Computed values

monoclinic zirconium(IV) oxide [P2$_1$/c, no. 14], (Cl$_{O}$–Hf$_{Zr}$) defect complex, charge 0, spin 1/2, on the O site with 3 Zr at a mean 2.09 Å, about C1 symmetry, nucleus: Zr with 7 O at 2.06 to 2.30 Å, 3.3 Å from the atom with the most spin / DD-PBE0 on HSE06 geometries (remark: hardly checked against measurements for such a metal; the orbital term is left out, and may be large; the isotropic part lacks core polarization) / axial hyperfine parameter b of ⁹¹Zr (defined by A∥ = a + 2b): -0.71 MHz
hafnium zirconate [Pc, no. 7], (W$_{Hf}$–V$_{Hf}$) defect complex, polar orthorhombic phase, Hf and Zr in alternate (001) planes, charge -1, spin 1/2, about C1 symmetry, nucleus: Zr with 7 O at 2.01 to 2.28 Å, 2.15 Å from the atom with the most spin / r2SCAN on HSE06 geometries (remark: this charge is never the stable one; the isotropic part lacks core polarization; in a test radical the isotropic part was over 25% off the all-electron value) / axial hyperfine parameter b of ⁹¹Zr (defined by A∥ = a + 2b): -1.06 MHz